When a (001) slab of LaPd₄Sn₆ in I-42m (5.0 Å film) is calculated with DFT (r2SCAN), the surface energy is 0.75 J/m².
When the (100) surface of Ga5P4Sb in I-4 (4.4 Å film) is calculated with DFT-PBEsol, the surface energy is 1.14 J/m².
We ran DFT (r2SCAN) on a (11-20) slab of V₃Mo₂ in R-3m (8.5 Å film) and found that its surface energy is 2.86 J/m².
When a (010) slab of Ga₆P₂As₃Sb in Cm (12.0 Å film) is calculated with mBEEF (remark: doubtful: it includes the strain energy of another functional's geometry), the surface energy is 0.60 J/m².